Computed values

At the r2SCAN+U+rVV10 level, rhombohedral Na₂PbMnBr₆ [R3] shows an electron density of states mass of 5.3 m_e, an effective density of conduction states at 300 K of 3e+20 per cm³, a distance to the next conduction band of its spin of 0.11 eV, a hole mass of 2.8 m_e, a hole density of states mass of 2.6 m_e and an effective density of valence states at 300 K of 1.1e+20 per cm³.